Calculated properties

We ran DFT (PBEsol) on AuYO2 in P6_3/mmc (remark: doubtful) and found that its m_h* (harmonic average over directions) is 0.787 m0.
We ran DFT-LDA on BTe in Fmm2 (+2.25% [010]/[100] shear strain) (remark: doubtful) and found that its m_h* (harmonic average over directions) is 0.285 m0.
When C2H8ClNOPb in P-1 is calculated with rVV10 (remark: doubtful), the m_h* (harmonic average over directions) is 4.800 m0.
We ran TM on Pb3SnSTe3 in P3m1 (remark: doubtful: the cell isn't fully relaxed) and found that its m_h* (harmonic average over directions) is 0.180 m0.
We ran r2SCAN meta-GGA on Cd7S2Se2Te3 in R3m and found that its m_h* (harmonic average over directions) is 0.277 m0.
We ran MVS on Au2TlPO4 in I-42m and found that its m_h* (harmonic average over directions) is 1.123 m0 and its median photon energy of the optical transitions is 6.029 eV.
We ran HSE12 on Zr3TiS8 in P-43m (remark: doubtful) and found that its m_h* (harmonic average over directions) is 0.845 m0.
We ran r2SCAN meta-GGA on beta-cristobalite silica in I-42d ((100) biaxial strain, ε = -1.2%) (remark: doubtful: two programs disagree under PBEsol) and found that its m_h* (harmonic average over directions) is 3.708 m0.
We ran r2SCAN+D4+SOC on C6H6N2O2Te in P-1 and found that its m_h* (harmonic average over directions) is 2.245 m0.
When SnSi3O6 in R3 (on the lattice of SnGe3O6) is calculated with r2SCAN+rVV10 (remark: doubtful: two programs disagree under rev-vdW-DF2), the m_h* (harmonic average over directions) is 0.618 m0.
We ran PBEsol+D3(BJ) on C4H12CuN2O4 in P2_1/c (at 1 gigapascals) and found that its m_h* (harmonic average over directions) is 4.924 m0 and its largest atomic spin magnetic moment is 0.555 Bohr magnetons.
We ran r2SCAN meta-GGA on NaAlW2O8 in P-3m1 (remark: doubtful) and found that its m_h* (harmonic average over directions) is 2.310 m0.
When HfCu2BeTe4 in I-4 is calculated with HLE16, the m_h* (harmonic average over directions) is 0.728 m0.
We ran GFN1-xTB (tight binding) on B5PAs3Sb in R3m (-1% biaxial strain in the (0001) plane) and found that its m_h* (harmonic average over directions) is 0.221 m0.
When beta-gallium(II) sulfide in P6_3/mmc (+4.5% [11-20]/[1-100] shear strain) is calculated with r2SCAN+D3(BJ), the m_h* (harmonic average over directions) is 0.479 m0, the elastic strain energy is 6.143 meV/atom and the shear stress τ is 2.079 GPa.
When scheelite-type CaMoO4 in I41/a (+4.5% shear strain between [110] and [001]) is calculated with DFT (PBEsol) (remark: doubtful), the m_h* (harmonic average over directions) is 2.100 m0.
We ran r2SCAN meta-GGA on CdCu2SiS2Se2 in C2 (+1.5% [100]/[010] shear strain) and found that its m_h* (harmonic average over directions) is 0.457 m0, its elastic strain energy is 0.581 meV/atom and its shear stress τ is 0.600 GPa.
When Ta2Sr3O8 in R-3m ([1-100] axis strained uniaxially by -1%) is calculated with DFT (PBEsol) (remark: doubtful: the cells may differ in a second way, such as a distortion that only some of them made, so their differences needn't come from the stated change), the m_h* (harmonic average over directions) is 2.234 m0, the elastic strain energy is -0.010 meV/atom and the applied uniaxial stress (σ > 0 for tension) is -0.900 GPa.
When C6H18BGaO in P2_1/c (at 2 gigapascals) is calculated with r2SCAN+D3(BJ)-ATM, the m_h* (harmonic average over directions) is 3.578 m0.
When PbTlI2Br in Pmmm (at 1 gigapascals) is calculated with DFT (PBEsol), the m_h* (harmonic average over directions) is 0.269 m0.
We ran vdW-DF3-opt2 on ordered CuIn0.5Ga0.5O2 in R-3m (remark: doubtful) and found that its m_h* (harmonic average over directions) is 2.720 m0.
We ran SCAN on TaNbN2 in Imm2 and found that its m_h* (harmonic average over directions) is 0.174 m0.
We ran r2SCAN+rVV10 on C2H2N2O in Pnma and found that its m_h* (harmonic average over directions) is 3.549 m0.
When C6Al2Cl10N2S4 in P-1 (at 1.5 GPa) is calculated with HSE06+D3 (remark: doubtful), the m_h* (harmonic average over directions) is 3.435 m0.